Computed values

rubidium calcium trichloride (space group R3c, #161), neutral point defect V_{Cl}, 30-atom cell by PBEsol -> net spin moment of the cell 1 μB, largest spin moment on one atom 0.061 μB
LuSc3In2F14 (space group Imm2, #44) by SevenNet-0 (machine-learned potential) -> energy of formation -3.51 eV/atom
C15 ZrFe2 (space group Fd-3m, #227), neutral point defect Fe_{Zr}, 24-atom cell by PBEsol -> mean outward shift of the defect site's first shell of neighbours -0.040 Å, largest shift of a host atom 0.132 Å
rhombohedral perovskite BiAlO3, point defect Sc_{Bi}, 1 in 8 by HSE06 -> lattice constant a 5.331 Å, lattice constant c 13.28 Å, mean distance from the doped site to its 6 nearest neighbours 2.211 Å, change in volume per atom -2.067 %
HfZrTiN3 (space group P-6m2), O substituting for N (next to 3 Hf, 2 N and 3 Ti), 1 in 24 by HSE06 (remark: doubtful: it includes the strain energy of another functional's geometry) -> substitution energy -1.69 eV
IrSi (space group P21/c) by r²SCAN -> shortest distance between two atoms 2.395 Å
BaAgGa3 (space group I4mm, #107) by rev-vdW-DF2 -> density of states within about 0.4 eV of the Fermi level 0.449 states/eV per atom
plutonium(0 1 0) surface (space group Fddd, #70), 4.1 Å film by r²SCAN -> density of states within about 0.2 eV of the Fermi level 3.233 states/eV per atom
Nb5IrRh4 (space group P4/mmm, #123) by GAM -> density of states within about 0.2 eV of the Fermi level 0.858 states/eV per atom
Mg2LaZn2(1 0 0) surface (space group I4/mmm, #139), 6.5 Å film by LDA -> work function 3.48 eV
HfZrCN (space group P3m1), W substituting for Hf (next to 6 C), 1 in 8 by r²SCAN -> substitution energy 1.70 eV
Hf4NbZn5(1 0 1) surface (space group P4/mmm, #123), 13.0 Å film by PBEsol -> density of states within about 0.2 eV of the Fermi level 0.763 states/eV per atom
BaAg2Al2(1 0 0) surface (space group P4/nmm, #129), 6.9 Å film by HSEsol (remark: doubtful: it includes the strain energy of another functional's geometry) -> surface energy 0.79 J/m2
zinc orthogermanate (space group R-3, #148), point defect Sb_{Ge}, 1 in 6 by r²SCAN+D3(BJ)-ATM -> substitution energy 2.87 eV
B20 CoSi (space group P213), Ag substituting for Si, 1 in 16 by AM05 (remark: doubtful: it includes the strain energy of another functional's geometry) -> substitution energy 3.65 eV
NbW2MoS8 (space group Pm, #6) by HLE17 -> density of states within about 0.4 eV of the Fermi level 0.323 states/eV per atom
Ru2Cl5Br (space group Amm2), Te substituting for Cl (site 1 of 3), 1 in 20 by r²SCAN+D3(BJ) -> density of states within about 0.4 eV of the Fermi level 0.618 states/eV per atom
Ca2Mg3Zn (space group R-3m), Au substituting for Zn, 1 in 4 by r²SCAN+SOC -> substitution energy -1.19 eV
SrZnOTe (space group P21, #4) by MS0 -> calculated widest gap near the Fermi level 2.184 eV, calculated gap between filled and empty levels 2.184 eV
NaAgIn2Te4(1 0 0) surface (space group I-42m, #121), 9.6 Å film by PBEsol+D3(BJ) -> ionization energy 4.57 eV
ilmenite cadmium metastannate, point defect Zr_{Sn}, 12.5% Zr by HSE06 -> lattice constant a 5.474 Å, lattice constant c 15.06 Å, mean distance from the doped site to its 6 nearest neighbours 2.107 Å, change in volume per atom 0.312 %
AgCu5(0 1 0) surface (space group Cmmm, #65), 21.9 Å film by EAM (force field) -> surface energy 1.48 J/m2
Ti2FeCoSb2 (space group P-4m2, #115), neutral point defect Co_{Fe}, 24-atom cell, from the pure elements by r²SCAN+rVV10 -> defect formation energy -0.98 eV
Sc6O5(0 1 0) surface (space group C2/m, #12), 14.1 Å film by r²SCAN -> density of states within about 0.2 eV of the Fermi level 0.567 states/eV per atom
HfGeSe4 (space group I41/a, #88) by PBEsol -> density of states within about 0.4 eV of the Fermi level 0.282 states/eV per atom
Hf2TiN(0 1 0) surface (space group Immm, #71), 6.1 Å film by HSE06 -> calculated band gap 0.00 eV
Ag2ZnSiS4 (space group Pc, #7), point defect Sb_{Si}, 1 in 4 by DD-RSH-CAM -> calculated gap between filled and empty levels 1.159 eV, net spin moment of the cell 1 μB, largest spin moment on one atom 0.211 μB
Pd12AuSn3 (space group P4/mmm), neutral Pd vacancy (site 2 of 5), 32-atom cell by r²SCAN -> mean outward shift of the defect site's first shell of neighbours -0.039 Å, largest shift of a host atom 0.068 Å
BaLaAgS3 (space group C2/m), neutral La-on-Ag antisite, 36-atom cell by DD-RSH-CAM (remark: doubtful: the moment doesn't fit the electron count, so bands are partly filled on this k-mesh) -> calculated widest gap near the Fermi level 1.976 eV, calculated gap between filled and empty levels 0.000 eV, net spin moment of the cell 1 μB, largest spin moment on one atom 0.181 μB
GaAl3As2Sb2 (space group P3m1, #156) by PBEsol (remark: without LO-TO splitting) -> top optical phonon 353 cm-1
KNaHg2Br6 (space group R-3, #148), neutral point defect V_{Hg}, 40-atom cell, from the pure elements by PBEsol -> defect formation energy 3.07 eV
Ta2NbWSe8 (space group Pmm2, #25) by r²SCAN+rVV10 -> lattice constant a 3.415 Å, lattice constant b 12.99 Å, lattice constant c 5.935 Å